Crystal	Case	Functional	Remark	Result
adsorbed WOCl4 + adsorbed Si → adsorbed WOCl3 + adsorbed SiCl on Si-terminated tetragonal WSi2(112)	-	harmonic transition-state theory on optB88-vdW//rev-vdW-DF2	the same calculation in rev-vdW-DF2 missed its lab check on barriers; the surface itself rearranges; the saddle has no imaginary mode on a rigid slab; the barrier may be far too high, as the path may not begin at the reactant's lowest pose	base-10 logarithm of the per-site reverse rate constant in s⁻¹ at 300 °C and unit coverages 2.8
dissociation of adsorbed SiCl4 into SiCl3* and Cl* on Si-terminated Mo3Si(110)	-	harmonic transition-state theory on RPBE//rev-vdW-DF2	DFT didn't follow the whole path	base-10 logarithm of the per-site reverse rate constant in s⁻¹ at 300 °C and unit coverages 0.0; log₁₀ of the surface reaction probability per collision from the gas phase at 300 °C -12.0
the reaction Ti(N(CH3)2)3(Cp)* → Ti(N(CH3)2)3* + (Cp)* on Si-terminated C54-TiSi2(111)	-	harmonic transition-state theory on r²SCAN+rVV10//rev-vdW-DF2	the same calculation in rev-vdW-DF2 missed its lab check on barriers; the surface itself rearranges; a much lower path may exist; DFT didn't follow the whole path	base-10 logarithm of the per-site reverse rate constant in s⁻¹ at 300 °C and unit coverages 1.7
reaction Mo((CH3)3CN)* + O* → Mo(CH3C(CH2)(CH3)N)* + OH* on Mo(110)	-	harmonic transition-state theory on RPBE//rev-vdW-DF2	the barrier may be far too high, as the path may not begin at the reactant's lowest pose	base-10 logarithm of the per-site reverse rate constant in s⁻¹ at 300 °C and unit coverages 5.3
reaction Al(CH3)* + H* → Al* + CH4* on Al-terminated θ-CuAl2(001)	-	harmonic transition-state theory on rev-vdW-DF2	this method missed its lab check on barriers	base-10 logarithm of the per-site reverse rate constant in s⁻¹ at 300 °C and unit coverages -4.5
dissociation of adsorbed SiH2Br into SiHBr* and H* on Si-terminated TaSi2(10-12)	-	harmonic transition-state theory on r²SCAN+rVV10//rev-vdW-DF2	the same calculation in rev-vdW-DF2 missed its lab check on barriers; the surface itself rearranges; further bonds break past the saddle	base-10 logarithm of the per-site reverse rate constant in s⁻¹ at 300 °C and unit coverages 9.6
reaction of Ru(acac)2* with H* to form Ru(acac)* and Hacac* on the Ru(10-11) surface	Hacac: acetylacetone (enol), acac: acetylacetonate	harmonic transition-state theory on RPBE//rev-vdW-DF2	close to its periodic image, so may depend on the cell's size; only an estimate, as no saddle converged	base-10 logarithm of the per-site reverse rate constant in s⁻¹ at 300 °C and unit coverages 0.7
surface step AlH2(N(CH3)3)* → AlH(N(CH3)3)* + H* on the Rh(111) surface	-	harmonic transition-state theory on optB88-vdW//rev-vdW-DF2	the same calculation in rev-vdW-DF2 missed its lab check on barriers	base-10 logarithm of the per-site reverse rate constant in s⁻¹ at 300 °C and unit coverages 12.6